DFT results

We ran HSE06 + SOC on mobile electrons in Sb₂Se₃ in R3̄c, rhombohedral and found that its Seebeck coefficient at 300 K and a carrier concentration of 1e+18 cm⁻³ is -490 μV/K, its Seebeck coefficient at 300 K and a carrier concentration of 1e+19 cm⁻³ is -298 μV/K, its Seebeck coefficient at 300 K and a carrier concentration of 1e+20 cm⁻³ is -139 μV/K and its Seebeck coefficient at 300 K and a carrier concentration of 1e+21 cm⁻³ is -42 μV/K.

When Ba₂Gd₂Si₄O₁₃ in C2/c, monoclinic is calculated with r²SCAN (remark: without LO-TO splitting), the highest-frequency Γ mode without LO–TO splitting is 1059 1/cm.

We ran r2SCAN+rVV10 on BiScSe₃ in R3m, rhombohedral (600 K) and found that its lattice thermal conductivity along the a axis is 2.1 W/m-K, its lattice thermal conductivity along the b axis is 2.1 W/m-K and its c-axis lattice thermal conductivity is 0.70 W/m-K.

When tetragonal Mg₂CoH₅ is calculated with r²SCAN, the static k value is 17.7.

We ran r2SCAN + SOC on p-type conduction in RhSnSbO₆ in P4₂nm, tetragonal (remark: The undoped crystal's own electrons and holes change the coefficient by 10 μV/K or more up to 10¹⁸ per cm³ at 900 K, and the second set's often at heavier doping and lower temperature too. Those values hang on the gap, and on giving electrons and holes the same relaxation time. r2SCAN usually makes a gap too narrow. HSE06 gives these bands a gap of 2.64 eV; The holes are so heavy that they may hop rather than move in bands, which the calculation assumes) and found that its Seebeck coefficient at 600 K and a carrier concentration of 1e+18 cm⁻³ is 843 μV/K, its Seebeck coefficient at 600 K and a carrier concentration of 1e+19 cm⁻³ is 645 μV/K, its Seebeck coefficient at 600 K and a carrier concentration of 1e+20 cm⁻³ is 446 μV/K and its Seebeck coefficient at 600 K and a carrier concentration of 1e+21 cm⁻³ is 247 μV/K.

We ran r²SCAN on BaNbF₇ in P2₁/m, monoclinic (300 K) and found that its median mean free path of heat-carrying phonons is 1.7 nm, its median group velocity of heat-carrying phonons is 1.8 km/s and its median relaxation time τ of the heat carriers is 1.1 ps.

We ran r²SCAN on La3BeCrS7 in P63 and found that its max. phonon frequency is 545 1/cm, its frequency of the highest longitudinal optical (LO) mode at the Γ point is 535 1/cm, its phonon band center is 218 1/cm, its Debye temperature from the first moment of the phonon density of states is 418 K, its max. phononic bandgap width is 130 1/cm and its zero-point energy is 40.5 meV per atom.

When NiO₂ in P6₃mc, hexagonal is calculated with r2SCAN+U+rVV10, the u_rms of Ni along c at 298 K is 0.109 Å, the 298 K rms displacement ⟨u_⊥c²⟩^(1/2) of nickel atoms is 0.049 Å, the u_rms of O along c at 298 K is 0.112 Å and the 298 K rms displacement ⟨u_⊥c²⟩^(1/2) of oxygen atoms is 0.066 Å.

We ran r2SCAN+U and HSE06 on Ba2ZrVO6 in I4/mmm and found that its static k value is 78.6.

We ran r2SCAN + SOC on holes in CaZnF4 in I41/a (remark: The holes are so heavy that they may hop rather than move in bands, which the calculation assumes) and found that its Seebeck coefficient at 900 K and a carrier concentration of 1e+18 cm⁻³ is 903 μV/K, its Seebeck coefficient at 900 K and a carrier concentration of 1e+19 cm⁻³ is 705 μV/K, its Seebeck coefficient at 900 K and a carrier concentration of 1e+20 cm⁻³ is 506 μV/K and its Seebeck coefficient at 900 K and a carrier concentration of 1e+21 cm⁻³ is 307 μV/K.

When KMnF3 in Pnma is calculated with r2SCAN+U and HSE06, the ε∞ is 2.16, the ionic contribution to the dielectric constant is 6.72, the refractive index n is 1.47, the birefringence Δn is 0.002, the sub-bandgap reflectance is 0.036 and the electronic dipole polarizability is 4.89 Å³ per formula unit. In experiments on KMnF3 (cubic, Pm-3m), the electronic permittivity is 2.1 (300 K, infrared reflection) and the refractive index is 1.4543 (at 435.8 nm, 298 K).

We ran r²SCAN on Mg₂ScCr₃Se₈ in R3̄m, rhombohedral (600 K) and found that its κL is 4.4 W/m-K, its lattice thermal conductivity without isotope scattering is 4.5 W/m-K, its phonon thermal conductivity κph in grains of size 100 nm is 2.7 W/m-K, its lattice thermal diffusivity is 2.5 mm²/s, its CV is 1.79 MJ/(m³ K) and its heat-capacity-weighted mean anharmonic linewidth relative to frequency (%) is 1.8.

We ran HSE06 on Pb2MnTeO6 in Fm-3m and found that its ε∞ is 5.34, its refractive index n is 2.31, its birefringence Δn is 0.000, its sub-bandgap reflectance is 0.157 and its electronic dipole polarizability is 18.8 Å³ per formula unit.

We ran r²SCAN on Pt₄Si in P4/nmm, tetragonal and found that its temperature coefficient of resistivity at 300 K is 0.35 % per K, its resistivity ρ at T = 77 K is 2.3 uOhm cm, its resistivity of a 8 nm nanowire along the most favorable of the three axes at 300 K is 22 uOhm cm, its current-weighted MFP at 300 K is 11 nm, its Drude relaxation time at 300 K is 14 fs and its electronic heat conductivity λe at 300 K by the Wiedemann–Franz–Lorenz law is 63 W/m-K.

When Sr3ZnCoO6 in C2/c (at 600 K) is calculated with r2SCAN+U, the frequency below which phonons contribute 50% of κL is 65 1/cm and the frequency below which phonons contribute 90% of κL is 217 1/cm.

We ran r2SCAN+U on Ni₂FeNbO₆ in R3, rhombohedral (600 K) and found that its wavenumber below which modes carry 50% of the heat in a polycrystal with 100 nm grains is 93 1/cm and its wavenumber below which modes carry 90% of the heat in a polycrystal with 100 nm grains is 211 1/cm.

When Ba₂Bi₂O₂S₃ in C2/m, monoclinic is calculated with r2SCAN and r2SCAN+rVV10, the ωLO,max is 594 1/cm.

We ran r²SCAN on double perovskite LiSm₂OsO₆ and found that its 1D u_rms(Li) at 0 K is 0.089 Å, its 1D u_rms(Sm) at 0 K is 0.032 Å, its 1D u_rms(Os) at 0 K is 0.026 Å and its 1D u_rms(O) at 0 K is 0.055 Å.

When Pr₂Zn₆Ge₃ in P6̄2m, hexagonal is calculated with r²SCAN, the 1D u_rms(Pr) at 0 K is 0.035 Å, the 1D u_rms(Zn) at 0 K is 0.049 Å and the 1D u_rms(Ge) at 0 K is 0.040 Å.

When MgPa₄O₁₀ in I4/m, tetragonal is calculated with r²SCAN, the magnesium phonon band centre is 140 1/cm, the protactinium phonon band centre is 140 1/cm and the oxygen phonon band centre is 363 1/cm.

We ran r²SCAN on Co₅PtS₈ in F4̄3m, cubic (600 K) and found that its median mean free path of heat-carrying phonons is 36 nm, its median group velocity of heat-carrying phonons is 2.6 km/s and its median relaxation time τ of the heat carriers is 11 ps.

When Sr2InRh3O8 in R3m (at 300 K) is calculated with r²SCAN, the percentage ratio of third-order to harmonic forces under classical thermal sampling is 15, the percentage of the inverse lifetime of heat-carrying phonons due to four-phonon collisions is 5 and the percent of lattice heat conduction due to interband phonon tunneling is 13.

We ran r2SCAN+U on Cs₄Co₃F₁₀ in P1̄, triclinic (300 K) and found that its wavenumber below which modes carry 50% of the heat in a polycrystal with 100 nm grains is 32 1/cm and its wavenumber below which modes carry 90% of the heat in a polycrystal with 100 nm grains is 180 1/cm.

We ran r²SCAN on double perovskite Sr₂NdSbO₆ (600 K) and found that its κL is 1.6 W/m-K, its lattice thermal conductivity without isotope scattering is 1.6 W/m-K, its phonon thermal conductivity κph in grains of size 100 nm is 1.4 W/m-K, its lattice thermal diffusivity is 0.60 mm²/s, its CV is 2.64 MJ/(m³ K) and its heat-capacity-weighted mean anharmonic linewidth relative to frequency (%) is 6.8.